With PET-MAD-S 1.6 (machine-learned potential), we obtain for Pb4Se3Te (Imm2) a mean atomic volume of 31 Å3/atom.

With HSE06 hybrid DFT, we obtain for neutral Vac_Na in NaIrPb2O6 (R3) (periodic cell with 40 atoms) a DOS near E_F (about ±0.4 eV) of 0.336 states/eV per atom.

Calculations on a neutral Ta vacancy (next to 5 Pd and 9 Ta) in Ta3Pd2 (I4/mmm) (25-atom cell) with HSE06 hybrid DFT yield a DOS near E_F (about ±0.4 eV) of 0.591 states/eV per atom.

With HSE06+D3(BJ), we obtain for neutral H_i in LuSBr (Pmmn) (periodic cell with 24 atoms) a computed largest eigenvalue gap in the neighborhood of the Fermi level of 1.473 eV, a computed E_LUMO − E_HOMO of 1.439 eV, a net μ_spin per cell of 1 μ_B and a maximum spin magnetic moment on a single atom of 0.416 μ_B.

With HISS, we obtain for Co_Al in Gd3AlO (C222) (1 of 6 replaced) a net μ_spin per cell of 1.729 μ_B and a maximum spin magnetic moment on a single atom of 7.094 μ_B.

Calculations on a (11-20)-oriented HfNb2WN4 surface (P-6m2) (7.4 Å thin film) with DFT (PBEsol) yield a surface formation energy of 2.4 J m⁻².

With DFT-LDA, we obtain for the (110) surface of MgPd2Sb (Fm-3m) (11.4 Å film) an electron work function of 4.5 eV.

Calculations on Cs2AgBiI4Br2 (I4/mmm) with HSE06@PBE yield a computed band gap of 1.6 eV.

Calculations on As_Bi in In2PBi (I-42d) (1 of 8 replaced) with DFT (PBEsol) yield a ΔE_sub of -0.4 eV.

Calculations on Ge_Ga (9-fold site) in Sr2Ga2Al (C2/m) (1 of 12 replaced) with HSE03 yield a DOS near E_F (about ±0.4 eV) of 0.404 states/eV per atom.

Calculations on Au_Fe in Fe2Al3Si (Fd-3m) (1 of 8 replaced) with DFT (PBEsol) yield a ΔE_sub of 1.3 eV.

Calculations on Sr2BN2F (Pnma) with r2SCAN meta-GGA yield a computed largest eigenvalue gap in the neighborhood of the Fermi level of 3.055 eV and a computed E_LUMO − E_HOMO of 3.055 eV.